Computed values

At the r2SCAN+SOC level, zinc hexafluorostannate [Fm-3m] shows a r2SCAN Eg w/ SOC of 4.37 eV. According to r2SCAN+SOC, Ba3Sn2O7 [Cmmm] has a r2SCAN Eg w/ SOC of 2.61 eV. At the r2SCAN+SOC level, BiCa2KCl8 [P2/m] shows a r2SCAN Eg w/ SOC of 3.13 eV. At the r2SCAN+SOC level, Cs4Cl3F [Cmmm] shows a r2SCAN Eg w/ SOC of 5.43 eV. According to r2SCAN+SOC, Y2LaNa3Te6 [C2/m] has a r2SCAN Eg w/ SOC of 1.36 eV. At the r2SCAN+SOC level, CuMgScSe3 [P21/m] shows a r2SCAN Eg w/ SOC of 0.70 eV. According to r2SCAN+SOC, α-WLa2O6 has a r2SCAN Eg w/ SOC of 3.27 eV. According to r2SCAN+SOC, Cd2SrK2Se4 [C2/m] has a r2SCAN Eg w/ SOC of 1.64 eV. According to r2SCAN+SOC, PbUSn2S6 [R3] has a r2SCAN Eg w/ SOC of 0.36 eV. At the r2SCAN+SOC level, SnCdRb2Te4 [I-42m] shows a r2SCAN Eg w/ SOC of 0.89 eV. At the r2SCAN+SOC level, Ba4SbPCl2 [P2/m] shows a r2SCAN Eg w/ SOC of 0.95 eV. According to r2SCAN+SOC, C4H5O3F3 [P-1] has a r2SCAN Eg w/ SOC of 5.45 eV. According to r2SCAN+SOC, Ge2PoO6 [P-31m] has a r2SCAN Eg w/ SOC of 1.96 eV. According to r2SCAN+SOC, NaAgN2O6 [C2/c] has a r2SCAN Eg w/ SOC of 2.55 eV. According to r2SCAN+SOC, Ca2GeSe3 [Immm] has a r2SCAN Eg w/ SOC of 1.55 eV. At the r2SCAN+SOC level, H3SI [R3m] shows a r2SCAN Eg w/ SOC of 3.78 eV. At the r2SCAN+SOC level, C12H38B4N2O6 [P-1] shows a r2SCAN Eg w/ SOC of 6.06 eV. At the r2SCAN+SOC level, CsKLi2Se2 [P4mm] shows a r2SCAN Eg w/ SOC of 2.75 eV. According to r2SCAN+SOC, CaTl3Cs3Cl8 [R-3m] has a r2SCAN Eg w/ SOC of 3.98 eV. According to r2SCAN+SOC, C9H13NO2S [P2_1] has a r2SCAN Eg w/ SOC of 4.26 eV. According to r2SCAN+SOC, sulfur [P3_221] has a r2SCAN Eg w/ SOC of 2.12 eV. Experiment gives S (Fddd) a band gap of 2.65 eV (298 K). At the r2SCAN+SOC level, TlKGeF6 [P312] shows a r2SCAN Eg w/ SOC of 5.30 eV. According to r2SCAN+SOC, ScTlSb2O8 [Cmmm] has a r2SCAN Eg w/ SOC of 1.71 eV. At the r2SCAN+SOC level, C22H16F6N4O8S2U [P-1] shows a r2SCAN Eg w/ SOC of 1.83 eV.